We ran r2SCAN on r2SCAN+rVV10 geometries on a surface Hf atom (bonded to 4 O, and to 2 O of the adsorbate; 0.8 Å below the adsorbate-free surface's top heavy atom) beside intact adsorbed CoCp(CO)2 on clean (001) face of HfO2 in the monoclinic phase (surface coverage 0.95 nm⁻²) (remark: the surface is metastable, as it has a lower form; a bond of the surface opens) and found that its Bader charge of Hf (ground state) is 2.60 e.